With PBEsol+DMFT at 600 K with a fixed double counting, we obtain for VCrRh6 (P4/mmm, tetragonal) (double counting: fixed, kelvin: 600) a magnetic-ion contribution to the states at the poorer edge of the DMFT gap (0 if there is no gap or a wide band sets it) of 0.0 %.